Within r2SCAN-D4//ωB97X-D3(BJ), the gas-phase ion-pair formation e⁻ + tBu-dad → (CH3)3CNCHCHN⁻ + tBu⁺ + e⁻ (parent molecule: 1,4-di-tert-butyl-1,4-diazabutadiene) (remark: not checked against measurements) is found to have an E<sub>th</sub> (thermochemical, 0 K) of 8.70 eV. Within ωB97M-V//ωB97X-D3(BJ), the gas-phase ion-pair formation e⁻ + SiF(OMe) → Si(OMe)⁺ + F⁻ + e⁻ (remark: not checked against measurements) is found to have an E<sub>th</sub> (thermochemical, 0 K) of 9.28 eV. Within ωB97M-V//ωB97X-D3(BJ), the gas-phase ion-pair formation e⁻ + Mo(NtBu)F → Mo(NtBu)⁺ + F⁻ + e⁻ (remark: not checked against measurements) is found to have an E<sub>th</sub> (thermochemical, 0 K) of 8.85 eV. Within PBE0-D3(BJ)//ωB97X-D3(BJ), the gas-phase electron-impact dissociative ionization e + CBr<sub>3</sub>I → CBr<sub>2</sub>I⁺ + Br + 2e is found to have an E<sub>th</sub> (thermochemical, 0 K) of 9.84 eV. Within PBE0-D3(BJ)//ωB97X-D3(BJ), the gas-phase dissociative ionization e⁻ + iPrOH → OiPr⁺ (rearranged) + H + 2 e⁻ (parent molecule: isopropanol) is found to have an E<sub>th</sub> (thermochemical, 0 K) of 9.92 eV. the gas-phase ion-pair formation e⁻ + BBr3(NCMe) → BBr2(NCMe)⁺ + Br⁻ + e⁻ (NCMe: acetonitrile) was studied in PBE0-D3(BJ)//ωB97X-D3(BJ) (remark: not checked against measurements), where its E<sub>th</sub> (thermochemical, 0 K) equals 6.02 eV. Within r2SCAN-D4//ωB97X-D3(BJ), the dipolar dissociation (DD) channel e⁻ + TiCl<sub>2</sub>(NH<sub>2</sub>)<sub>2</sub> → [NH<sub>2</sub>]⁻ + [TiCl<sub>2</sub>(NH<sub>2</sub>)]⁺ + e⁻ (gas phase) (remark: not checked against measurements) is found to have an E<sub>th</sub> (thermochemical, 0 K) of 10.82 eV. the gas-phase ion-pair formation e⁻ + InH(NH3) → InH⁻ + NH3⁺ + e⁻ was studied in PBE0-D3(BJ)//ωB97X-D3(BJ) (remark: not checked against measurements), where its E<sub>th</sub> (thermochemical, 0 K) equals 10.03 eV. Within ωB97M-V//ωB97X-D3(BJ), the gas-phase dissociative electron attachment e⁻ + CuCp(PMe3) → CuCp⁻ + PMe3 (remark: not checked against measurements; a structure keeps a stray imaginary mode) is found to have an E<sub>th</sub> (thermochemical, 0 K) of 1.41 eV. Within r2SCAN-D4//ωB97X-D3(BJ), the gas-phase dissociative electron attachment e⁻ + SiMe2(nPr) → SiMe(nPr)⁻ + CH3 (remark: not checked against measurements) is found to have an E<sub>th</sub> (thermochemical, 0 K) of 2.07 eV. Within r2SCAN-D4//ωB97X-D3(BJ), the gas-phase dissociative electron attachment e⁻ + ZnMe(iBu) → Zn(iBu) + CH3⁻ (remark: not checked against measurements) is found to have an E<sub>th</sub> (thermochemical, 0 K) of 3.01 eV. the dipolar dissociation (DD) channel e⁻ + HfF<sub>3</sub>(NH<sub>2</sub>) → [NH<sub>2</sub>]⁻ + [HfF<sub>3</sub>]⁺ + e⁻ (gas phase) was studied in ωB97M-V//ωB97X-D3(BJ) (remark: not checked against measurements), where its E<sub>th</sub> (thermochemical, 0 K) equals 12.00 eV. the gas-phase dissociative ionization e⁻ + StBu → (CH3)2CS⁺ + CH3 + 2 e⁻ (parent molecule: tert-butanethiyl radical) was studied in CCSD(T)//ωB97X-D3(BJ) (remark: not checked against measurements), where its E<sub>th</sub> (thermochemical, 0 K) equals 9.93 eV. the gas-phase dissociative ionization e⁻ + Hf(CF3)(OMe)3 → Hf(OMe)3 + CF3⁺ + 2 e⁻ was studied in r2SCAN-D4//ωB97X-D3(BJ) (remark: not checked against measurements), where its E<sub>th</sub> (thermochemical, 0 K) equals 12.40 eV. the gas-phase ion-pair formation e⁻ + SnEtCl3 → SnEtCl2⁺ + Cl⁻ + e⁻ was studied in r2SCAN-D4//ωB97X-D3(BJ) (remark: not checked against measurements), where its E<sub>th</sub> (thermochemical, 0 K) equals 7.82 eV. the gas-phase dissociative electron attachment e⁻ + BMe3(AsH3) → BMe2(AsH3)⁻ (rearranged) + CH3 was studied in CCSD(T)//ωB97X-D3(BJ) (remark: not checked against measurements), where its E<sub>th</sub> (thermochemical, 0 K) equals 0.48 eV. Within B2GP-PLYP-D3(BJ)//ωB97X-D3(BJ), the gas-phase dissociative ionization e⁻ + InH2(NEtMe) → InH2 + NEtMe⁺ (rearranged) + 2 e⁻ (remark: not checked against measurements) is found to have an E<sub>th</sub> (thermochemical, 0 K) of 7.92 eV. Within PBE0-D3(BJ)//ωB97X-D3(BJ), the gas-phase dissociative ionization e⁻ + GeF4(SMe2) → GeF3(SMe2)⁺ + F + 2 e⁻ (remark: not checked against measurements) is found to have an E<sub>th</sub> (thermochemical, 0 K) of 11.65 eV. the gas-phase dissociative ionization e⁻ + GaHEt → GaH + C2H5⁺ + 2 e⁻ was studied in CCSD(T)//ωB97X-D3(BJ) (remark: not checked against measurements), where its E<sub>th</sub> (thermochemical, 0 K) equals 9.33 eV. the gas-phase dissociative ionization e⁻ + BMe(NMe2)2 → B(NMe2)2 + CH3⁺ + 2 e⁻ was studied in PBE0-D3(BJ)//ωB97X-D3(BJ) (remark: not checked against measurements), where its E<sub>th</sub> (thermochemical, 0 K) equals 14.12 eV. the gas-phase electron-impact dissociative ionization MoH<sub>2</sub>F + e⁻ → F⁺ + MoH<sub>2</sub> + 2e⁻ was studied in ωB97M-V//ωB97X-D3(BJ) (remark: not checked against measurements), where its E<sub>th</sub> (thermochemical, 0 K) equals 22.67 eV. Within B2GP-PLYP-D3(BJ)//ωB97X-D3(BJ), ion-pair production in the gas phase (e + GaHI → GaH⁺ + I⁻ + e) (remark: not checked against measurements) is found to have an E<sub>th</sub> (thermochemical, 0 K) of 7.22 eV. Within B2GP-PLYP-D3(BJ)//ωB97X-D3(BJ), the gas-phase ion-pair formation e⁻ + MoCpCl(CO) → MoCp(CO)⁺ + Cl⁻ + e⁻ (remark: not checked against measurements) is found to have an E<sub>th</sub> (thermochemical, 0 K) of 7.40 eV. Within ωB97M-V//ωB97X-D3(BJ), the gas-phase dissociative electron attachment e⁻ + MoCpH(CO)2 → MoCpH(CO)⁻ + CO (remark: not checked against measurements; a ground state's spin is unsure) is found to have an E<sub>th</sub> (thermochemical, 0 K) of 0.64 eV.